Calculated properties

* hexagonal Y₂IrAl₃ (P6₃/mmc, hexagonal): r2SCAN electron occupation of the 4d subshell per yttrium atom 2.1, EF-referenced center of mass of the occupied Y 4d partial DOS -2.39 eV, electron occupation of the 5d subshell per iridium atom 8.0, EF-referenced center of mass of the occupied Ir 5d partial DOS -3.09 eV, electron occupation of the 3p subshell per aluminum atom 2.3, EF-referenced center of mass of the occupied Al 3p partial DOS -3.25 eV
* Ag3(PO4)2 (P1): r2SCAN elastic stiffness constant C24 0.7 GPa, elastic stiffness constant C25 -3.2 GPa, elastic stiffness constant C26 5.3 GPa, elastic stiffness constant C34 9.8 GPa, elastic stiffness constant C35 -0.3 GPa, elastic stiffness constant C36 -4.5 GPa
* orthorhombic AgPtAuO₄ (Imma, orthorhombic): r2SCAN absorption cross section per unit volume of a small sphere in water from 400 to 700 nm 9.8 μm²/μm³, absorption cross section per unit volume of a small sphere in water from 700 to 1350 nm 4.3 μm²/μm³
* tetragonal V₂CuGa (P4/mmm, tetragonal): r2SCAN K0 142 GPa
* C13H17NOS (P-1): HSE06 theoretical Eg^dir 4.16 eV, theoretical band-gap energy (incl. SOC) 4.00 eV
* hexagonal Y₃CuAl₃Sn₂ (P6̄2m, hexagonal): r2SCAN unscreened Drude plasma frequency ħω_p 3.63 eV, minimum unscreened plasma energy over polarizations 3.26 eV, lowest bulk plasmon energy 14.13 eV, solar-weighted absorptance of an optically thick sample 45 %, luminous transmittance T_lum for a 10 nm thin film 19 %, hyperbolic bandwidth 0.00 eV
* orthorhombic BaSr₂Ag (Cmcm, orthorhombic): r2SCAN mean Bader basin volume V_Bader of Ba 44.0 Å^3, mean Bader basin volume V_Bader of Sr 40.6 Å^3, mean Bader basin volume V_Bader of Ag 58.2 Å^3
* monoclinic MgPtAu₄ (C2/c, monoclinic): r2SCAN Fermi-level DOS including spin-orbit effects 0.37 per eV per atom
* monoclinic NaTl₂InBr₄ (P2/m, monoclinic): r2SCAN+rVV10 shifted to the HSE06 gap static refractive index n(0) 2.20, high-frequency dielectric constant ε∞ 4.82, real part of the complex refractive index at 589 nm 2.43, long-wavelength birefringence 0.029, refractive-index anisotropy at 589 nm 0.027, direct-transition absorption onset at α = 1 × 10⁴ cm⁻¹ 2.05 eV
* tetragonal LuCu₂ScO₂Se₂ (P4mm, tetragonal): r2SCAN in-plane (ab) electron effective mass 3.2 m0, electron effective mass along c 0.72 m0
* tetragonal La₂MgZn₄Al₃ (P4̄m2, tetragonal): r2SCAN atomic volume 21 A^3/atom
* tetragonal Sr₂Pt₄Sn₃Ge (P4̄m2, tetragonal): r2SCAN L* (CIELAB colour) 83, CIELAB a* (+ red, − green) -2, b* (CIELAB color) 14, metric chroma C*ab 14
* trigonal Zr₃TiSb₂P₂ (P3m1, trigonal): r2SCAN electron occupation of the 4d subshell per zirconium atom 3.2, EF-referenced center of mass of the occupied Zr 4d partial DOS -2.73 eV, electron occupation of the 3d subshell per titanium atom 3.0, EF-referenced center of mass of the occupied Ti 3d partial DOS -2.16 eV, electron occupation of the 5s subshell per antimony atom 1.6, EF-referenced center of mass of the occupied Sb 5s partial DOS -9.65 eV
* cubic MgTiRhZn (F4̄3m, cubic): r2SCAN free-carrier plasma frequency 4.17 eV, root-mean-square Fermi velocity 3.78 ×10⁵ m/s, ρ·λ 10.8 ×10⁻¹⁶ Ω m²
* monoclinic Tl₂PmSmSe₄ (P2/m, monoclinic): r2SCAN+rVV10 VB1–VB2 splitting 0.83 eV
* tetragonal Y₂NbRu₅B₂ (P4/mbm, tetragonal): r2SCAN zz component of the Y electric-field-gradient tensor in its principal axis system 10.6 ×10²¹ V/m², Y quadrupolar asymmetry parameter ηQ 0.32, zz component of the Nb electric-field-gradient tensor in its principal axis system -5.15 ×10²¹ V/m², Nb quadrupolar asymmetry parameter ηQ 0.00, absolute value of the nuclear quadrupole coupling constant of niobium 39.9 MHz, Nb NQR frequency ν_NQR (highest line) 6.64 MHz
* tetragonal Ni₄Cu₅ (I4/mmm, tetragonal): r2SCAN mean Bader basin volume V_Bader of Ni 11.0 Å^3, mean Bader basin volume V_Bader of Cu 11.0 Å^3
* orthorhombic ScZr₂Ni₄Si₄ (Immm, orthorhombic): r2SCAN electron occupation of the 3d subshell per scandium atom 2.0, EF-referenced center of mass of the occupied Sc 3d partial DOS -2.16 eV, electron occupation of the 4d subshell per zirconium atom 3.2, EF-referenced center of mass of the occupied Zr 4d partial DOS -2.91 eV, electron occupation of the 3d subshell per nickel atom 8.9, EF-referenced center of mass of the occupied Ni 3d partial DOS -2.39 eV
* monoclinic La₆PtAs₂Se₃ (C2/m, monoclinic): r2SCAN+rVV10 DOS at EF 0.55 per eV per atom
* triclinic Au₉InBi₂ (P1̄, triclinic): r2SCAN DOS at EF 0.32 per eV per atom
* monoclinic KNa₃WO₅ (C2/m, monoclinic): r2SCAN first-order pressure coefficient of the electronic gap 4.2 meV/GPa, theoretical slope of Eg versus the natural logarithm of volume -0.23 eV, theoretical derivative of the smallest direct gap with respect to ln V -0.37 eV, inverse volume compressibility 54.8 GPa
* monoclinic LaBiIn₂Te₄ (P2/m, monoclinic): r2SCAN+rVV10 K0 31 GPa
* monoclinic Fe₂VO₄ (C2/m, monoclinic): r2SCAN+U electron effective mass m* 6.50 m0
* CuAuBe4 (F-43m): r2SCAN free-carrier plasma frequency 5.41 eV, root-mean-square Fermi velocity 9.27 ×10⁵ m/s, ρ·λ 15.8 ×10⁻¹⁶ Ω m²